Computed values

When the reaction Co(iPr-dad)2* → Co(CH3CH(CH3)NCHCNCH(CH3)CH3)(iPr-dad)* + H* on Co/Si-terminated CoSi(100) (iPr-dad: 1,4-diisopropyl-1,4-diazabutadiene) is calculated with r2SCAN+rVV10//rev-vdW-DF2 (remark: the same calculation in rev-vdW-DF2 missed its lab check; the energy of spin polarization is rev-vdW-DF2's; the slab's lower magnetic state isn't used), the apparent activation barrier, referenced to the gas-phase reactant is -1.13 eV.

We ran transition-state theory on HSE06-D3(BJ)//r2SCAN+rVV10 on the reaction aniline → NHPh* + H* (by N-H scission) on (0001) facet of hexagonal La₂O₃ bearing 10.0 hydroxyl (OH) groups per square nanometer (1.20 nm² cell, gas at 10 Pa) (remark: r2SCAN+rVV10 missed its lab check on sticking probabilities; includes a rearrangement of the surface; the slab has a lower form; the surface has many forms, and lower ones may exist; with estimated vibrations) and found that its decadic logarithm of the rate coefficient in s⁻¹ for reaction out of the adsorbed state at 250 °C is 10.2.

When H substituting for N at the 180° domain wall on (101̄0) in wurtzite AlN (the zigzag inversion boundary IDB*, charge +2, one defect per 93 Å² of wall, wall moving held flat) is calculated with r2SCAN on r2SCAN+rVV10 geometries (remark: not checked against measurements), the energy barrier for moving the defect-free domain wall over the same wall area is 3.110 eV.

When CO substituting for Te in freestanding monolayer 2H-MoTe₂ is calculated with r2SCAN+rVV10 (remark: not checked against measurements), the formation energy when neutral (from graphite, O2 gas and solid Te) is 0.19 eV.

We ran PBEsol + defect scattering theory on Mn on Ag's site in Ag in Fm-3m (remark: the functionals differ widely) and found that its dρ_0/dc (c → 0) is 3.03 μΩ cm per at.%.

We ran r²SCAN on the Ge_Si–V_Si pair in alpha-quartz silica in #154 (charge 0, atom: Si with 4 O at 1.62 to 1.65 Å, 3.6 Å from the defect) and found that its QTAIM atomic charge of Si in the ground state is 3.26 e and its change in Si Bader charge relative to the perfect crystal is 0.00 e.

We ran LAK on r2SCAN geometries on an O atom (of a hydroxyl; neighbours Zn at 2.08 Å (which has 4 O), Ga at 2.13 Å (5 O), In at 2.18 Å (5 O); H at 0.974 Å; 0.97 Å from the defect) at interstitial H (charge +1; as a hydroxyl; nearest metals Zn at 2.5 Å, Ga at 2.5 Å, In at 2.6 Å, In at 3.4 Å and In at 3.4 Å) in amorphous InGaZnO₄ (remark: such values missed their lab check; a learned potential made the glass) and found that its NQCC C_Q for ¹⁷O is -6.14 MHz and its quadrupolar asymmetry is 0.43.

When wurtzite AlN with Gd on 16.7% of the cation sites ((0001) film at -1% biaxial strain, one quasi-random Al40Gd8N48 cell, lowest unconstrained path found for polarization reversal in 48 formula units) is calculated with HSE06 on r2SCAN+rVV10 geometries (remark: 4f levels left out), the calculated electronic band gap (at the transition state) is 4.04 eV.

We ran r2SCAN+rVV10 on the reaction PH3(g) → PH2* + H* (dissociative adsorption) at two bonded surface atoms (bare Ge and bare Ge) on hydrogen-passivated silicon (110) surface outside the reaction site (1.25 nm² cell) and found that its ZPE contribution to the surface reaction barrier Ea, referenced to the adsorbed reactant is -0.10 eV, its ΔZPE of the transition state relative to the separated reactants is -0.01 eV, its zero-point correction to E_ads before reaction is 0.09 eV and its zero-point correction to ΔE_rxn, from the separated reactants to the product is 0.06 eV.

We ran PBE0-D3(BJ)/SMD//B3LYP-D4 on the aqueous cleavage of the Si-N bond of Si(NH2)3-NH2 (a cluster model of silicon nitride) by HF (3 further explicit waters, etchant at 1 mol/L, an alternative to the lowest path found, associative path) (remark: this method missed its lab check; ωB97M-V's Si-N barriers are far below those from measured etch rates) and found that its Gibbs free energy of activation ΔG‡ at 25 °C for the greatest climb from the reactants or any previously reached minimum is 21.1 kJ/mol.

We ran GGA-PBEsol on a single Mo atom adsorbed on Rh(111) (remark: the same calculation in r2SCAN+rVV10 missed its lab check on metal adatoms) and found that its ΔE_ads from the free atom (negative = exothermic) is -5.668 eV.

When the reaction CH3CCCCH3* → CH3CCCCH2* + H* on Co/Si-terminated CoSi2(110) is calculated with RPBE//rev-vdW-DF2 (remark: not checked against measurements), the energy of reaction with all species adsorbed separately is 0.29 eV.

When aqueous [Sr(NH3)(OH)(H2O)5]⁺ (pentagonal bipyramidal, singlet) is calculated with ωB97M-V/SMD//B3LYP-D4 with no outer waters, the q_IAO(Sr) is 1.79 e, the intrinsic atomic orbital charge on the ammonia ligand is 0.03 e, the IAO fragment charge of the hydroxido ligand is -0.95 e, the IAO group charge averaged over the water ligands is 0.03 e and the max q_IAO(H) is 0.424 e.

We ran r²SCAN on a Ga atom (bonded to 4 O; 3.71 Å from the defect) at an O vacancy (charge 0; the missing O was bonded to 1 In and 2 Ga; nearest metals Ga at 1.6 Å, Ga at 1.7 Å, In at 2.2 Å, In at 3.3 Å and Ga at 3.5 Å) in amorphous In-Ga oxide (In:Ga = 1:2) (remark: not checked against measurements; a learned potential made the glass; with the core hole its sign may differ) and found that its initial-state Ga 1s core-level shift (CLS) from the mean Ga binding energy in the defect-free film is 0.17 eV and its initial-state Ga 1s core-level shift (CLS) from the same atom's binding energy in the pristine structure is -0.10 eV.

We ran B2GP-PLYP-D3(BJ)//ωB97X-D3(BJ) on the gas-phase dissociation MoMe5 → MoMe4 + CH3 (remark: not checked against measurements) and found that its ΔE_diss(0 K) is 1.34 eV.

We ran r2SCAN + Boltzmann transport with a constant mean free path on CsCl-type osmium monosilicide (r2SCAN structure) (remark: not checked against measurements) and found that its transverse Lorentz-force magnetoresistance Δρ/ρ (mean over three axes, B × MFP = 100 T nm) is 2.5 %, its transverse Lorentz-force magnetoresistance Δρ/ρ (mean over three axes, B × MFP = 1000 T nm) is 51 %, its orbital magnetoresistance with field parallel to current (average of three axes, B times mean free path = 100 T nm) is 1.4 % and its orbital magnetoresistance with field parallel to current (average of three axes, B times mean free path = 1000 T nm) is 19 %.

We ran transition-state theory on optB88-vdW//r2SCAN+rVV10 on the reaction C3H9Si* + H2 → C3H10Si + H* at a full inhibitor layer of (dimethylamino)trimethylsilane (bound by SiMe3(NMe2) + H* → SiC3H9* + C2H7N; 2.7 per nm²) on amorphous Al₂O₃ with 7.2×10¹⁴ OH/cm² (1.11 nm² cell, gas at 10 Pa) (remark: r2SCAN+rVV10 missed its lab check on layers' densities and losses; one patch of a glass that a learned potential made; the slab has a lower form; with estimated vibrations) and found that its log₁₀ of the net reaction rate per surface site (s⁻¹) at 150 °C, side reactions ignored is -26.0, its log₁₀ of the net reaction rate per surface site (s⁻¹) at 250 °C, side reactions ignored is -20.5, its log₁₀ of the net reaction rate per surface site (s⁻¹) at 350 °C, side reactions ignored is -16.8 and its log₁₀ of the net reaction rate per surface site (s⁻¹) at 450 °C, side reactions ignored is -14.1.

When the reaction SiH2Cl2(g) → SiHCl2* + H* (dissociative adsorption) at the two atoms of one dimer (bare Si and bare Si) on clean Si(001)-2×1, with one Ga atom just under the site (2.36 nm² cell) is calculated with HSE06-D3(BJ)//r2SCAN+rVV10 (remark: r2SCAN+rVV10 missed its lab check on barriers), the activation energy from the adsorbed state is 0.19 eV, the relative energy of the transition state (zero = separated reactants) is -0.33 eV, the barrier for the reverse reaction is 2.28 eV and the overall activation energy, largest rise from any state to a later one is 0.19 eV.

We ran DFT-LDA on wz-GaN with a cation-site B concentration of 4.17% ((0001) film at +2% biaxial strain, one quasi-random Ga46B2N48 cell, uniform polarization reversal through the layered hexagonal structure) and found that its Ps along c (ΔP/2) is 131.3 μC/cm2.

We ran PBEsol ΔSCF on r2SCAN+rVV10 geometries on a C atom (in C2H6N; bonded to 3 H and N; one of 2 alike) of the adsorbed product of the step SiMe3(NMe2) → SiMe3* + NMe2* on bare Si(100) slab with p(2×2) dimer buckling (coverage 0.85 per nm²) (remark: its lab check passed, but had no case like this; the product may have lower forms) and found that its C 1s BE (vs. E_vac of the adsorbate-free surface, one-point calibration to experiment) is 290.18 eV.

We ran r²SCAN on S-for-Al substitution at the CSL interface of NiAl(110) and 3C-SiC(111) (Si-terminated) (substituting for Al 1.2 Å from the interface plane, one solute atom per 1.16 nm², matched at 10:14 surface cells, rotated by 10.9°, SiC strained by 1.4% and -0.6%) (remark: not checked against measurements; an idealized interface, with no sites tried inside the SiC) and found that its energy of the segregated solute minus that of the solute on a substitutional site in bulk NiAl is -2.02 eV.

When the reaction MoOCl4 → MoOCl3* + Cl* at a full inhibitor layer of (dimethylamino)trimethylsilane (bound by SiMe3(NMe2) → SiC5H14N* + ½ H2; 2.0 per nm²) on clean Mo(110) (1.54 nm² cell) is calculated with r2SCAN+rVV10 (remark: not checked against measurements; the inhibitors move aside, over an unknown barrier), the energy of the adsorbed products relative to the separated reactants is -6.08 eV.

When the gas-phase reaction GeMe3(O2CH) → GeHMe3 + CO2 is calculated with PBE0-D3(BJ), the magnitude of the imaginary frequency at the transition state is 426 1/cm, the breaking C-H bond length in the transition state is 1.271 angstrom, the breaking Ge-O bond length in the transition state is 2.330 angstrom and the transition-state Ge-H bond length (bond being formed) is 1.842 angstrom.

When a 3-atom platinum cluster supported on the bare (101̄0) surface of wurtzite ZnO (lowest flat-lying form) is calculated with r2SCAN+rVV10 (remark: the flat form isn't level), the shortest Pt-Pt distance in the cluster is 2.41 angstrom, the d_min to surface O is 2.07 angstrom, the qB(cluster) is -0.01 e, the total Hirshfeld spin moment of the cluster is 0.0 μB and the energy to detach the cluster from the support with its shape held frozen (positive if bound) is 5.13 eV.

When MoO2Cl2 adsorbed on a full inhibitor layer of (dimethylamino)trimethylsilane (bound by SiMe3(NMe2) + H* → SiC3H9* + C2H7N; 3.9 per nm²), less one molecule per cell, on amorphous Ta₂O₅ with 4.7×10¹⁴ OH/cm² (1.27 nm² cell) is calculated with transition-state theory on r2SCAN+rVV10 (remark: not checked against measurements; one patch of a glass that a learned potential made; the slab has a lower form; with estimated vibrations), the activation energy for molecular desorption from the Arrhenius equation at 400 °C is 0.80 eV, the log10(A_des / s⁻¹) for molecular desorption at 400 °C is 17.5, the log10 of the rate constant for non-dissociative desorption in s⁻¹ at 250 °C is 9.8, the log10 of the rate constant for non-dissociative desorption in s⁻¹ at 400 °C is 11.5 and the log10 of the rate constant for non-dissociative desorption in s⁻¹ at 550 °C is 12.6.

We ran ωB97M-V//ωB97X-D3(BJ) on the gas-phase dissociation Ti(SiH3)Cl3⁻ → TiCl3 + SiH3⁻ (remark: not checked against measurements) and found that its D(0 K) is 2.98 eV.

We ran LAK on r2SCAN geometries on an O atom (bonded to 3 In; 3.17 Å from the defect) at an O vacancy (charge 0; the missing O was bonded to 3 In; nearest metals In at 1.6 Å, In at 2.0 Å, In at 2.3 Å, In at 3.6 Å and In at 3.6 Å) in amorphous In-Zn-O with In:Zn = 2:1 (remark: such values missed their lab check; a learned potential made the glass; it may ionize in a larger cell) and found that its NQCC C_Q for ¹⁷O is -3.54 MHz.

When the gas-phase ligand exchange Ti(N(CH3)2)4 + SiH2Cl2 → Ti(N(CH3)2)3Cl + SiH2ClN(CH3)2 is calculated with r2SCAN-D4//ωB97X-D3(BJ) (remark: not checked against measurements), the enthalpy barrier at 298 K with respect to the free reactants on the singlet potential energy surface is 3.4 kJ/mol.

We ran r2SCAN+rVV10 on the reaction AlCl3 → AlCl2* + Cl* at a full inhibitor layer of aniline (bound by aniline → C6H6N* + ½ H2; 1.9 per nm²) on bare Ru(0001) (1.57 nm² cell) (remark: not checked against measurements) and found that its energy of the adsorbed products relative to the separated reactants is -3.80 eV.

We ran ωB97X-D3(BJ) on the reactant complex (RC) for the ligand-exchange reaction SiH(CH₃)₃ + BH₃ → SiH₂(CH₃)₂ + BH₂CH₃ in the gas phase (singlet) and found that its distance between the Si and C atoms whose bond is broken in the reaction is 1.86 angstrom, its Mayer bond order of the Si–C bond broken in the reaction is 1.17, its distance between the B and H atoms whose bond is broken in the reaction is 1.22 angstrom, its Mayer bond order of the B–H bond broken in the reaction is 0.72, its Si–H separation for the bond created by the reaction is 2.05 angstrom and its silicon-hydrogen bond order from Mayer analysis for the bond that the reaction forms is 0.21.

We ran PW6B95-D3(BJ)//ωB97X-D3(BJ) on the reactant complex of the gas-phase reaction MoOCl4 + cyclo[OSiH2OSiH2OSiH2OSiH2] → MoO(OSiH2OSiH2OSiH2OSiH2Cl)Cl3 (singlet; second reactant: a molecular model of a siloxane ring of four Si; surface modeled: silica) (remark: not checked against measurements) and found that its ΔH(298 K) relative to separated reactants is -47.1 kJ/mol.

We ran HSE on the V_Zr defect in HZO in #7 (polar orthorhombic phase, Hf and Zr in alternate (001) planes, charge -1, spin 1/2, about C1 symmetry, nucleus: Hf with 7 O at 2.02 to 2.39 Å, 2.39 Å from the atom with the most spin) (remark: the state is in doubt; the isotropic part lacks core polarization) and found that its A_iso(¹⁷⁷Hf) is -3.18 MHz and its ¹⁷⁷Hf anisotropic hyperfine parameter b (A∥ = a + 2b) is 1.13 MHz.